Simulation summary

Si on Ga's site with added H near the interface of Si3N4 on the polar faces of GaN, Ga-face GaN(0001)/Si3N4, interface no. 1, 0.8 Å on the GaN side
functional: DFT (r2SCAN)
remark: one site in one model; its depth differs with its charge; the same calculation in HSE06 missed its lab check
(+2/0) charge transition level above the VBM of GaN: 2.10 eV

H-transfer step AlH(N(CH3)3)* → Al(N(CH3)3)* + H* on the Al-terminated Ni2Al3(10-11) surface
functional: r2SCAN+rVV10//rev-vdW-DF2
remark: this method puts whole depositions too far uphill
surface reaction energy ΔE, each adsorbate in its own cell: -0.28 eV

aqueous conversion of [Ru(NO3)2(H2O)4] (octahedral, singlet, ligand bound by 2 O) to [Ru(NO3)2(H2O)3] (octahedral, singlet, ligand bound by 3 O), balanced by liquid water; ligand, in any protonation state: nitrate
functional: r2SCAN-D4/SMD//B3LYP-D4 with no outer waters
remark: not checked against measurements
standard ΔG at 25 °C: 12.3 kJ mol⁻¹

the gas-phase abstraction Ir(EtCp)(CO)2 + OH → Ir(cyclo[C(CH2CH2)CHCHCHCH])(CO)2 + H2O
functional: transition-state theory with Eckart tunneling on PW6B95-D3(BJ)//ωB97X-D3(BJ)
remark: not checked against measurements
log10 of the bimolecular rate constant in cm³/(molecule·s) at 100 °C (high-pressure limit): -12.0
log10 of the bimolecular rate constant in cm³/(molecule·s) at 200 °C (high-pressure limit): -12.2
log10 of the bimolecular rate constant in cm³/(molecule·s) at 300 °C (high-pressure limit): -12.4
log10 of the bimolecular rate constant in cm³/(molecule·s) at 400 °C (high-pressure limit): -12.5

Cu diffusion along the coincidence interface of Ir(111) with O-terminated α-quartz SiO2(0001), matched at 13:4 surface cells, rotated by 13.9°, SiO2 strained by -0.4% and -0.4%
functional: DFT (r2SCAN)
remark: this method missed its lab check; an idealized interface
ΔE_seg (reference: most stable solute site in bulk Ir, negative = segregation favored): -1.00 eV

amorphous Hf0.5Zr0.5O2 on amorphous SiO2, O vacancy (charge 0; 3.1 Å into the amorphous SiO2 from the interface; nearest its centre are Si at 1.4 Å, Si at 1.4 Å and O at 2.2 Å) in a stack
functional: PBEsol on HSE06 geometries
remark: atoms' shifts narrowly missed their lab check; one small model of the interface
change in O 1s binding energy on introducing the defect (initial-state model, single-atom value, highest among 3 kinds of site 2.6 Å from the defect centre): 0.13 eV
defect-induced initial-state O 1s core-level shift for one atom 2.7 Å from the defect center: -0.05 eV
defect-induced initial-state O 1s core-level shift for one atom 3.1 Å from the defect center: 0.06 eV
defect-induced initial-state Si 2p core-level shift for one atom 3.2 Å from the defect center: 0.08 eV
defect-induced initial-state Si 2p core-level shift for one atom 3.3 Å from the defect center: 0.01 eV
initial-state O 1s core-level shift (CLS) in binding energy due to the defect for a single atom at 3.3 Å from its centre (lower in value of 2 inequivalent sites there): 0.09 eV

tetragonal P42/nmc ZrO2 with La and Ta substituting 6.25% and 6.25% of the cations, respectively, polar-phase (001) in-plane lattice, ε∥ = 0%, this phase in its lowest-energy epitaxial orientation, single quasirandom Zr28La2Ta2O64 supercell
functional: HSE06 on r2SCAN+rVV10 geometries
remark: the same calculation in r2SCAN+rVV10 missed its lab check
energy relative to the polar orthorhombic Pca2_1 film: 13.8 meV per formula unit

Cl diffusion along the coincidence interface of Cu(111) with O-terminated α-quartz SiO2(0001), coincidence-site match of 4:1 surface cells, θ = 0°, SiO2 strain 2.8%, 2.8%
functional: RPBE
remark: the same calculation in r2SCAN missed its lab check; an idealized interface
ΔE_seg (reference: most stable solute site in bulk Cu, negative = segregation favored): -2.02 eV

TiRu in Pm-3m, no. 221, brittle cleavage parallel to the (110) crystallographic plane, cleavage across an interplanar gap of 2.17 Å, exposing Ru and Ti atoms on each side
functional: DFT (r2SCAN)
tensile stress across the cleavage plane when rigidly opened by 0.15 Å: 18.0 GPa
tensile stress across the cleavage plane when rigidly opened by 0.3 Å: 29.0 GPa
tensile stress across the cleavage plane when rigidly opened by 0.45 Å: 34.8 GPa
tensile stress across the cleavage plane when rigidly opened by 0.6 Å: 36.7 GPa
tensile stress across the cleavage plane when rigidly opened by 0.8 Å: 35.2 GPa
tensile stress across the cleavage plane when rigidly opened by 1.05 Å: 30.5 GPa

reaction AlH(CH3)2* → Al(CH3)2* + H* on Al-terminated RuAl(100) precovered with 1.9 tmm per nm², 1.07 nm² cell, tmm: trimethylenemethane
functional: RPBE//rev-vdW-DF2
forward barrier Ea,fwd, referenced to the adsorbed reactant: 1.47 eV
reverse reaction barrier with respect to separately adsorbed products: 0.64 eV
transition-state energy referenced to the vapour-phase reactant: 0.45 eV
transition-state destabilization relative to the clean surface, both energies referenced to the gas (positive = less stable): 0.74 eV

amorphous 4:1:1 indium-gallium-zinc oxide, H atom (of a hydroxyl; nearest O at 0.987 and 2.39 Å; its O has In at 2.23 Å (which has 5 O), In at 2.24 Å (6 O), In at 2.27 Å (6 O); H at 1.62 Å) at two interstitial H from a split H2 (charge 0; as one H on metal and a hydroxyl; the metals nearest to either H are In at 1.8 Å, In at 2.6 Å, In at 2.6 Å, In at 2.6 Å and In at 2.7 Å)
functional: DFT (r2SCAN)
remark: such values missed their lab check, which had only other elements; a learned potential made the glass
²H quadrupole coupling constant C_Q: 0.239 MHz
electric field gradient asymmetry parameter: 0.05

amorphous indium gallium oxide with an atomic In:Ga ratio of 1:2, O atom (bonded to 1 In and 2 Ga at 1.80 to 2.22 Å), quenched sample no. 8, free of defects
functional: r2SCAN with semicore states
remark: such values missed their lab check; a learned potential made the glass
¹⁷O quadrupolar coupling constant C_Q: 4.31 MHz

amorphous In-Ga-Zn oxide (In:Ga:Zn = 3:2:1), O atom (bonded to 3 In and 1 Ga; 2.96 Å from the defect) at an O vacancy holding one H (charge -1; as H on metal; the missing O was bonded to 1 In, 1 Ga and 1 Zn; nearest metals In at 1.7 Å, Ga at 1.8 Å, Ga at 2.7 Å, Ga at 3.1 Å and In at 3.7 Å)
functional: HSE06 on r2SCAN geometries
remark: such values missed their lab check; a learned potential made the glass; metals trap two of the electrons, and in HSE06 such forms are almost never as stable as charge +1; includes a lasting rearrangement of the glass
¹⁷O quadrupolar coupling constant C_Q: -2.42 MHz

hafnium carbide in Fm-3m, no. 225, Ge_{Hf}, element-rich limits at μi = μi(pure element) or where a vacancy formation energy reaches zero, other compounds neglected
functional: RPBE on r2SCAN geometries
remark: not checked against measurements
dissolution energy of Ge from bulk Ge (Hf-rich): 5.61 eV
dissolution energy of Ge from bulk Ge (C-rich): 4.49 eV

zeta-niobium pentoxide, Pt_{Nb}, μi = μi(pure element) for every species
functional: r2SCAN with HSE06 band edges
remark: not checked against measurements
defect formation enthalpy with the Fermi energy at midgap: 9.07 eV
favored charge state for the Fermi level at the gap center: -1 e

a Si vacancy near the interface of HfO2 on Si(001), 1.6 Å into the Si from interface 2, the lower (001) face of Si against HfO2, at a site bonded to 4 Si
functional: hybrid DFT (HSE06)
remark: one site in one model; a nearby site is lower; a lower state of another sort isn't counted; the defect moves or rebonds away from this site; includes a wider rearrangement of the stack; not converged with the cell's size; this method missed its lab check
effective correlation energy U_eff at charge state +1: 1.08 eV

amorphous gallium zinc oxide with an atomic Ga:Zn ratio of 1:1, O atom (neighbours Ga at 1.87 Å (which has 4 O), Ga at 1.93 Å (4 O), Zn at 1.97 Å (3 O), Ga at 2.19 Å (5 O); 3.08 Å from the defect) at interstitial H (charge -1; as H on metal; nearest metals Zn at 1.6 Å, Zn at 2.2 Å, Zn at 2.4 Å, Zn at 2.8 Å and Ga at 2.8 Å)
functional: DFT (r2SCAN)
remark: such values missed their lab check; a learned potential made the glass; usually not the lowest form at this charge; includes a lasting rearrangement of the glass
¹⁷O quadrupolar coupling constant C_Q: 2.73 MHz
electric field gradient asymmetry parameter: 0.67

amorphous Al2O3 with 7.2 OH per nm², band of the bend of OH bonded to two Al (the 4th highest in wavenumber of 4 such; one mode per cell) at the reacting site after the step O-H* + HfCl4 → O-HfCl3* + HCl, 1.1 nm² cell
functional: DFT-PBEsol
remark: such values missed their lab check in r2SCAN+rVV10; one small patch, and a learned potential made the glass; other bonds also changed, which the equation doesn't show; the product may have lower forms
ν̃_harm: 767 cm^-1

short-circuited W(110)/Hf0.5Zr0.5O2(001)/W(110) capacitor with a polar Pca2_1 film, 8 cation planes thick, ordered alloy, bcc W strained to fit the film, abrupt single-domain model, polarization counted from cubic fluorite, with 1/2 O removed and 1/2 N added for each outermost cation at its top interface, at the top electrode
functional: PBEsol on r2SCAN+rVV10 geometries
remark: the same calculation in r2SCAN+rVV10 missed its lab check; includes any change in the interface's bonding
change in electron Schottky barrier height on polarization reversal (P away from minus toward the electrode): 0.30 eV

amorphous 2:1:3 indium-gallium-zinc oxide, O atom (bonded to 1 Ga and 2 Zn; 1.79 Å from the defect) at interstitial H (charge -1; as a hydroxyl; nearest metals Zn at 2.4 Å, Ga at 2.4 Å, Zn at 2.4 Å, Zn at 2.7 Å and Ga at 3.1 Å)
functional: DFT (r2SCAN)
remark: such values missed their lab check; a learned potential made the glass; it may ionize in a larger cell; metals trap two of the electrons, and in HSE06 such forms are almost never as stable as charge +1
¹⁷O quadrupolar coupling constant C_Q: 3.23 MHz
electric field gradient asymmetry parameter: 0.61

Pd at the Mo(110)/TiN(001) coincidence interface, 0.84 nm² of interface per solute atom, surface cell ratio 12:10, relative rotation 26.2°, residual TiN strain -1.9% / -4.1%
functional: DFT-PBEsol
remark: not checked against measurements; an idealized interface, with no sites tried inside the TiN
impurity segregation energy from substitutional solution in bulk molybdenum, energetically most favourable site (negative if bound): -1.20 eV

Si(100)-(2×1):H, one H per surface dimer atom, reaction Si-H* + Sb(OEt)3 → Si-Sb(OEt)2* + EtOH (ligand exchange on a hydrogen-ended surface), surface supercell of 1.18 nm²
functional: transition-state theory on r2SCAN+rVV10
remark: not checked against measurements
log10 of the rate constant in s⁻¹ from the adsorbed state at 100 °C: 0.6
log10 of the rate constant in s⁻¹ from the adsorbed state at 200 °C: 3.2
log10 of the rate constant in s⁻¹ from the adsorbed state at 300 °C: 4.8
log10 of the rate constant in s⁻¹ from the adsorbed state at 400 °C: 6.0

interstitial O near the interface of amorphous Al2O3 on amorphous InGaZnO4, 1.5 Å into the amorphous InGaZnO4 from interface 2, bonded to 1 In + 2 O at charge +2, bonded to 1 Al + 1 Ga + 1 In + 1 Zn at charge -2, Fermi level at the VBM of amorphous InGaZnO4, against O2 molecules
functional: hybrid DFT (HSE06)
remark: one site in one model; includes a wider rearrangement of the stack; not converged with the cell's size; its depth differs with its charge; not checked against measurements
E_form(q = -2): 4.09 eV

m-zirconia, Cd_{Zr}, total magnetic moment 0 μB for q = 0 and 1 μB for q = -1
functional: hybrid DFT (HSE06)
remark: a lower electronic state was found; one charge is never the lowest (negative U); from an extrapolated curve; such values missed their lab check
E_rel (q = -1, from the q = 0 geometry): 4.10 eV